F2 Na2 O5 U2 (I4/mmm, #139) | r²SCAN+U shifted to the HSE06 gap | onset of direct absorption at 1 per μm 4.00 eV | computed onset above band gap 0.15 eV | onset of direct absorption at 10 per μm 5.08 eV | direct absorption at 589 nm 0.00 per μm | efficiency of an ideal solar cell 0.5 μm thick by direct absorption 0.1 %
B4 Ca1 Pd12 (Im-3, #204) | r2SCAN | states at the Fermi level 0.31 per eV per atom
Cr3 Mg1 O12 Y4 (P-1, #2) | r²SCAN+U | volume 11 Å³ per atom
Sr3CdBr8 (C222) | r²SCAN+rVV10 shifted to the HSE06 gap | onset of direct absorption at 1 per μm 5.00 eV | computed onset above band gap 0.21 eV | onset of direct absorption at 10 per μm 5.32 eV | direct absorption at 589 nm 0.00 per μm | efficiency of an ideal solar cell 0.5 μm thick by direct absorption 0.0 %
Cu1 Ge8 Y4 (Pmm2, #25) | r2SCAN | colour CIELAB (L*) 78 | colour CIELAB (a*) 1 | colour CIELAB (b*) 2 | colour CIELAB (C*) 3
gamma-Na$_{2}$ZrF$_{6}$ | r2SCAN | bulk over shear modulus 2.09 | longitudinal sound speed 4.65 km/s | transverse sound speed 2.51 km/s | mean sound speed 2.80 km/s | Debye temperature 354 K | minimum lattice thermal conductivity 0.97 W/(m K)
Cu4 Ni1 Y5 (P4/mmm, #123) | r2SCAN | volume 20 Å³ per atom
Ag2 Rh1 Zr1 (I4/mmm, #139) | r2SCAN | mean interband ε2 from 800 to 2500 nm 12
Sr4NiTaO8 (Cmmm) | r²SCAN+U | volume 14 Å³ per atom
Be2 N2 Sr1 (I4/mcm, #140) | r²SCAN shifted to the HSE06 gap | onset of direct absorption at 1 per μm 4.02 eV | computed onset above band gap 0.95 eV | onset of direct absorption at 10 per μm 4.16 eV | direct absorption at 589 nm 0.00 per μm | efficiency of an ideal solar cell 0.5 μm thick by direct absorption 1.1 %
Mg4PbSi (P4/mmm) | HSE06 | computed band gap with spin-orbit coupling 0.00 eV
Al2 Cr1 Mn1 (P4mm, #99) | r2SCAN (remark: metallic, and in good metals electrons carry most of the heat) | bulk over shear modulus 1.22 | longitudinal sound speed 6.36 km/s | transverse sound speed 3.98 km/s | mean sound speed 4.38 km/s | Debye temperature 544 K | minimum lattice thermal conductivity 1.4 W/(m K)
Cr6 Ga1 Si1 (Pm-3, #200) | r2SCAN | log moment slope with log volume 3.57 | hydrostatic bulk modulus 92.3 GPa
F6 Sr1 V2 (P-31m, #162) | HSE06 | computed least direct gap 3.65 eV
O24 Rb4 Te3 V6 (R-3c, #167) | r²SCAN shifted to the HSE06 gap | onset of direct absorption at 1 per μm 4.05 eV | computed onset above band gap 0.02 eV | onset of direct absorption at 10 per μm 4.53 eV | direct absorption at 589 nm 0.00 per μm | efficiency of an ideal solar cell 0.5 μm thick by direct absorption 0.0 %
Ag1 In1 Mg2 S4 (Cm, #8) | r2SCAN | electron density of states mass 0.24 m_e | effective density of conduction states at 300 K 2.9e+18 per cm³ | distance to the next conduction band 1.76 eV | hole mass 1.1 m_e | hole density of states mass 2.8 m_e | effective density of valence states at 300 K 1.2e+20 per cm³